- ordered CdS₀.₈Se₀.₂ [Cm], +3% biaxial (010) strain at constant perpendicular cell length: PBE0@PBE calculated minimum direct band gap 2.193 eV
- MgCrO₄ [I4₁/amd]: RPBE calculated minimum direct band gap 2.074 eV
- Sc₅In₂N₇ [C2/m]: AM05 calculated minimum direct band gap 0.908 eV
- ordered Sn₀.₂₅Si₀.₇₅C [P4̄3m], uniaxial strain ε = -3.6% along [111]: r2SCAN calculated minimum direct band gap 1.894 eV
- Ag2PbGeTe4 [Ama2], -2.4% biaxial strain in the (001) plane: TPSS calculated minimum direct band gap 0.454 eV
- Ba₂ZrPbO₆ [Fm3̄m]: WC calculated minimum direct band gap 2.346 eV
- K2Te [Fm-3m], at 1 GPa: GW (G₀W₀@LDA) calculated minimum direct band gap 3.770 eV
- AlCl3, sheet, -2% biaxial strain in its plane: HSE06@PBE calculated minimum direct band gap 7.123 eV
- Ba₄Zr₂SnPbO₁₂ [I4/mmm]: HSEsol calculated minimum direct band gap 2.652 eV
- GeSi₂ [P3m1]: PW91 calculated minimum direct band gap 0.519 eV
- ordered Zr₀.₅Ti₀.₅S₂ [P2₁/m]: HSE06 calculated minimum direct band gap 1.336 eV
- ordered Ge₀.₅Si₀.₅O₂ [Pmn2₁], [001]–[100] shear strain: +1.5%: HSE06@PBE calculated minimum direct band gap 4.873 eV